Simulation summary

PBEsol predicts that B substituting for C in Ge3C in P-4m2 (1 in 8) has an electronic DOS in a window of about ±0.4 eV centered on the Fermi energy of 0.112 states/eV per atom.

PBE gives a Pt_Cu center in Be4CuZn in F-43m, cubic (dopant: Pt, 12.5%) an electronic DOS in a window of about ±0.4 eV centered on the Fermi energy of 0.147 states/eV per atom.

r2SCAN predicts that TiMo3C4 in P-6m2, hexagonal has an electronic DOS in a window of about ±0.4 eV centered on the Fermi energy of 0.498 states/eV per atom, a spin polarization near the Fermi level of 14.48 % and a highest spin moment of any atom of 0.424 μ_B.

r2SCAN predicts that Si substituting for Al in Be2Ir4GaAl in R-3m (1 in 4) (remark: doubtful: the average over energy may be far from the value at the Fermi level itself, and can even change the other way) has an electronic DOS in a window of about ±0.4 eV centered on the Fermi energy of 0.213 states/eV per atom.

LDA gives Ti5CN4 in R-3m an electronic DOS in a window of about ±0.4 eV centered on the Fermi energy of 0.360 states/eV per atom.

PBE predicts that O substituting for N (next to 2 Cr and 4 Ti) in CrTiN2 in P4/mmm (1 in 16) (remark: doubtful: the average over energy may be far from the value at the Fermi level itself, and can even change the other way) has an electronic DOS in a window of about ±0.4 eV centered on the Fermi energy of 0.410 states/eV per atom and a spin polarization near the Fermi level of 0.57 %.

optB88-vdW gives a S_Se (q = 0) center (next to 3 Ta) in TaMoS2Se2 in P3m1, trigonal (24 atoms per supercell) an electronic DOS in a window of about ±0.4 eV centered on the Fermi energy of 0.355 states/eV per atom.

GFN1-xTB (tight binding) gives ZrWS3Se in P3m1, trigonal (remark: doubtful: it relaxed to a cell whose proportions differ from the given one's by over 8%) an electronic DOS in a window of about ±0.4 eV centered on the Fermi energy of 0.285 states/eV per atom.

r2SCAN+D3(BJ) gives a neutral C vacancy in Zr2CSn MAX phase in P63/mmc (32-atom cell) an electronic DOS in a window of about ±0.4 eV centered on the Fermi energy of 0.429 states/eV per atom.

rVV10 predicts that a V_Mo (q = 0) center in TaMoSe4 in Cm, monoclinic (36 atoms per supercell) has an electronic DOS in a window of about ±0.4 eV centered on the Fermi energy of 0.470 states/eV per atom.

LDA gives Mg4InSb in R-3m, rhombohedral an electronic DOS in a window of about ±0.4 eV centered on the Fermi energy of 0.192 states/eV per atom.

MS2 gives Au substituting for Ni in RuNiAl2 in Fm-3m (1 in 8) an electronic DOS in a window of about ±0.4 eV centered on the Fermi energy of 0.390 states/eV per atom.

RPBE predicts that rhenium-site vanadium in cubic ReO3 (site fraction 1/8) (remark: doubtful: the k-mesh, or the interpolation on it, may be too coarse) has an electronic DOS in a window of about ±0.4 eV centered on the Fermi energy of 0.219 states/eV per atom.

PBE gives Co2NiAgAl4 in Pmmm an electronic DOS in a window of about ±0.4 eV centered on the Fermi energy of 0.455 states/eV per atom, a spin polarization near the Fermi level of -0.11 % and a highest spin moment of any atom of 0.516 μ_B.

PBEsol predicts that Ga2AsSb in P3m1 has an electronic DOS in a window of about ±0.4 eV centered on the Fermi energy of 0.058 states/eV per atom.

PBE predicts that L12 Fe3Ni in Pm-3m, cubic has an electronic DOS in a window of about ±0.4 eV centered on the Fermi energy of 1.220 states/eV per atom, a spin polarization near the Fermi level of -40.23 % and a highest spin moment of any atom of 2.528 μ_B.